PBEsol+DMFT run on Nb2CrFe3 [R-3m, no. 166], Sb-for-Cr substitution, 1 in 4 finished: largest lasting magnetic moment of any d shell in the paramagnetic regime = 0.534 μB, largest unscreened (instantaneous) d-shell local moment = 1.967 μB
PBEsol+DMFT run on potassium manganese trifluoride, (100) slab, about 9 Å thick, with Br for the outermost F finished: largest lasting magnetic moment of any d shell in the paramagnetic regime = 4.913 μB, largest unscreened (instantaneous) d-shell local moment = 4.921 μB
PBEsol+DMFT run on AlB2-type vanadium diboride finished: largest lasting magnetic moment of any d shell in the paramagnetic regime = 0.120 μB, largest unscreened (instantaneous) d-shell local moment = 1.762 μB
PBEsol+DMFT run on Fe2Co3Ge [P-3m1, no. 164] finished: largest lasting magnetic moment of any d shell in the paramagnetic regime = 2.573 μB, largest unscreened (instantaneous) d-shell local moment = 2.776 μB
PBEsol+DMFT run on FePd2Au [P4/mmm, no. 123] finished: largest lasting magnetic moment of any d shell in the paramagnetic regime = 2.865 μB, largest unscreened (instantaneous) d-shell local moment = 2.994 μB
PBEsol+DMFT run on C15 TiCo2 [Fd-3m, no. 227], Re-for-Ti substitution, 12.5% Re finished: largest lasting magnetic moment of any d shell in the paramagnetic regime = 0.274 μB, largest unscreened (instantaneous) d-shell local moment = 1.629 μB
PBEsol+DMFT run on iron monoboride [Cmcm, no. 63], Mn-for-Fe substitution, 1 in 12 finished: largest lasting magnetic moment of any d shell in the paramagnetic regime = 1.509 μB, largest unscreened (instantaneous) d-shell local moment = 2.301 μB
PBEsol+DMFT run on HfCrAl6 [P4/mmm, no. 123] finished: largest lasting magnetic moment of any d shell in the paramagnetic regime = 1.991 μB, largest unscreened (instantaneous) d-shell local moment = 2.696 μB
PBEsol+DMFT run on TiHg(1 0 1) [P4/mmm, no. 123], 14.4 Å film finished: largest lasting magnetic moment of any d shell in the paramagnetic regime = 0.933 μB, largest unscreened (instantaneous) d-shell local moment = 1.940 μB, mass enhancement m*/m = 1.758
PBEsol+DMFT run on SrCuMnSe3 [P2_1/m, no. 11] finished: largest lasting magnetic moment of any d shell in the paramagnetic regime = 4.208 μB, largest unscreened (instantaneous) d-shell local moment = 4.289 μB
PBEsol+DMFT run on Hf2VN2 [C2/m] finished: largest lasting magnetic moment of any d shell in the paramagnetic regime = 0.256 μB, largest unscreened (instantaneous) d-shell local moment = 1.792 μB, mass enhancement m*/m = 1.230
PBEsol+DMFT run on Hf4CrN3 [P6_3/mmc, no. 194] finished: largest lasting magnetic moment of any d shell in the paramagnetic regime = 3.236 μB, largest unscreened (instantaneous) d-shell local moment = 3.591 μB